Computed values

Crystal; Space group; Method; Result
tetragonal Lu₃CsO₄Br₂; P4/mmm; r2SCAN+rVV10; "crystal density 7.44 g/cm^3; ΔE vs. competing phases 165 meV per atom; energy of cohesion 6.05 eV atom⁻¹"
tetragonal Ta-Mn-Co-Ir compound Ta₂MnCo₄Ir; P4/mmm; DFT (PBE); cell volume per atom 12.8 Å³/atom